Calculated properties

Crystal; Symmetry; Functional; E_f [eV atom⁻¹]; experiment
rhombohedral N1 Zr3; #167; DFT (r2SCAN); -1.0; -
orthorhombic Ca2 Cr2 Fe1 O8 Ti1; #31; DFT (r2SCAN); -2.7; -
orthorhombic ordered In0.5Ga0.5N; #33; DFT (r2SCAN); -0.4; -
tetragonal Al1 Bi1 La4 Te2; #123; DFT (r2SCAN); -1.3; -
rhombohedral As6 Cd2 Mg1 O18; #166; r2SCAN+rVV10; -1.6; -
tetragonal Bi1 In15 Mg4; #123; r2SCAN+rVV10; 0.0; -
orthorhombic Cu2 S2 Se1 Sn1; #36; DFT (r2SCAN); -0.4; -
rhombohedral Ge2 Ho1 Na1 Te4; #160; r2SCAN+rVV10; -0.8; -
rhombohedral As4 I1 O12 Rb3 Ta2; #148; DFT (r2SCAN); -2.0; -
monoclinic Mg2 O7 V2; #15; DFT (r2SCAN); -2.8; Mg2 O7 V2 (triclinic, P-1): formation enthalpy -2835.9 kJ/mol (298 K)
orthorhombic Al1 Cd3 Ti2; #63; DFT (r2SCAN); 0.0; -
tetragonal Si4 Ti3 Zr2; #92; DFT (r2SCAN); -1.0; -